Simulation summary

When Mg₄RbSb₃ in #123 is calculated with PBEsol+D3 (remark: doubtful: it includes the strain energy of another functional's geometry), the formation enthalpy is -0.48 eV atom⁻¹. When SnCuSr in #194 is calculated with hybrid DFT (HSE06), the formation enthalpy is -0.43 eV atom⁻¹. When MnIn2S2Se2 in P1 is calculated with SevenNet-l3i5 (machine-learned potential), the formation enthalpy is -0.56 eV atom⁻¹. We ran PET-MAD-S 1.6+D3(BJ) (machine-learned potential) on Zn3PI3 in Pm and found that its formation enthalpy is -0.71 eV atom⁻¹. We ran DFT (PBEsol) on Hg₃Cd₂SSeTe₃ in #8 and found that its formation enthalpy is -0.28 eV atom⁻¹. When SnNi₂Ta₂ in #65 is calculated with PET-OMat-S (machine-learned potential), the formation enthalpy is -0.16 eV atom⁻¹. We ran DFT (r2SCAN) on Cu₄ZnNb in #216 and found that its formation enthalpy is 0.09 eV atom⁻¹. When Ba4BiAsO8 in Cmmm is calculated with rev-vdW-DF2 (remark: doubtful: it includes the strain energy of another functional's geometry), the formation enthalpy is -2.37 eV atom⁻¹. When Mn₂YbSb₂ in #164 is calculated with vdW-DF2, the formation enthalpy is -0.27 eV atom⁻¹. When InNaCs₂Br₆ in #225 is calculated with DFT (LDA), the formation enthalpy is -1.75 eV atom⁻¹. We ran SOGGA on silica in #87 and found that its formation enthalpy is -2.75 eV atom⁻¹. In experiments on SiO2 (α quartz, P3121), the formation enthalpy is -911 kJ/mol (298.15 K). We ran DFT (LDA) on KAgAlF6 in C2 and found that its formation enthalpy is -2.72 eV atom⁻¹. When GaHf₂Si₃ in #166 is calculated with hybrid DFT (HSE06) (remark: doubtful: it includes the strain energy of another functional's geometry), the formation enthalpy is -0.12 eV atom⁻¹. When Mo₄S₃SeTe₄ in #156 is calculated with rVV10, the formation enthalpy is -0.32 eV atom⁻¹. We ran DFT (r2SCAN) on LiBeAs in P63mc and found that its formation enthalpy is -0.57 eV atom⁻¹. We ran r²SCAN+SOC on SnZnCu₂Se₃Te in #8 (remark: doubtful: it includes the strain energy of another functional's geometry) and found that its formation enthalpy is -0.41 eV atom⁻¹. We ran r²SCAN-L on PtAgCsF₆ in #149 and found that its formation enthalpy is -1.81 eV atom⁻¹. We ran DFT (r2SCAN) on SnCdNaK in #216 and found that its formation enthalpy is -0.20 eV atom⁻¹. When CdZnAg₂Au₄ in #139 is calculated with hybrid DFT (HSE06), the formation enthalpy is -0.13 eV atom⁻¹. We ran DFT (LDA) on ZnPtV₆ in #200 and found that its formation enthalpy is -0.25 eV atom⁻¹. When Zn2In3GaO8 in R-3m is calculated with vdW-DF-cx (remark: doubtful: it includes the strain energy of another functional's geometry), the formation enthalpy is -1.70 eV atom⁻¹. We ran DFT (PBEsol) on AlMo₃ in #71 and found that its formation enthalpy is -0.09 eV atom⁻¹. When Zn₂Cd₂CaTe₅ in #160 is calculated with LAK (remark: doubtful: it includes the strain energy of another functional's geometry), the formation enthalpy is -0.74 eV atom⁻¹. When Cs2PtS2 in Immm is calculated with r²SCAN+SOC, the formation enthalpy is -1.11 eV atom⁻¹. We ran DFT (r2SCAN) on Hf₂LaBaO₆ in #123 (remark: doubtful) and found that its formation enthalpy is -3.52 eV atom⁻¹. When Cd₄K₂Cs₂As₃P in #8 is calculated with vdW-DF2 (remark: doubtful: it includes the strain energy of another functional's geometry), the formation enthalpy is -0.51 eV atom⁻¹. We ran BEEF-vdW on NbTa₃S₈ in #166 and found that its formation enthalpy is -1.07 eV atom⁻¹. We ran PET-OMAD-S (machine-learned potential) on SnAg₂MgS₄ in #111 and found that its formation enthalpy is -0.54 eV atom⁻¹. We ran N12 on Fe₂Mn₄Si₃Ge₃ in #44 (remark: doubtful: it includes the strain energy of another functional's geometry) and found that its formation enthalpy is -0.32 eV atom⁻¹. When Zn₄MgSSe₄ in #160 is calculated with hybrid DFT (HSE06), the formation enthalpy is -0.98 eV atom⁻¹. We ran DFT (LDA) on FeSc₂Mg₃ in #123 and found that its formation enthalpy is -0.15 eV atom⁻¹. We ran DFT (PBEsol) on Sc₃SeO₂ in #71 and found that its formation enthalpy is -2.32 eV atom⁻¹.